DFT results

| Compound | Space group | Method | Result |
|---|---|---|---|
| antifluorite lithium telluride | Fm-3m | r2SCAN+rVV10 | shear modulus μ 20 GPa; modulus of elasticity 49 GPa |
| Sc<sub>3</sub>Pt<sub>4</sub>Zn | P4/mmm | r2SCAN | density ρ 12.14 g/cm3; energy above the convex hull of competing phases 27 meV/atom; atomization energy per atom 5.69 eV atom⁻¹; density of states at the Fermi level 0.40 per eV per atom |
| Ga<sub>3</sub>Se<sub>4</sub> | Fd-3m | r2SCAN | shear modulus μ 21 GPa; modulus of elasticity 56 GPa |
| LaMgCu | P-62m | phonons alone in r2SCAN, at 300 K | electronic mean free path ℓ at T = 300 K calculated with r²SCAN 2.1 nm |
| Cu2MgSiS4 | Pmn21 | r2SCAN+rVV10 | highest AO figure of merit for longitudinal acoustic waves 3.45 10⁻¹⁵ s³/kg; maximum Brillouin figure of merit n⁷p²/(ρv) 334 10⁻⁹ m² s/kg; orientation-averaged dn/dp 4.45 10⁻³ per GPa; largest stress-optical coefficient 18.2 per TPa |
| BaP3 | C2/m | r2SCAN | shear modulus μ 26 GPa; modulus of elasticity 66 GPa |
| Ca<sub>5</sub>Ga<sub>6</sub>O<sub>14</sub> | Cmc2<sub>1</sub> | a fit to the RPA's screening (on r2SCAN's bands) | screening wave vector 1.36 Å⁻¹ |
| Mg3FeO4 | C2/m | r2SCAN+U | calculated E<sub>g</sub>^dir 3.14 eV |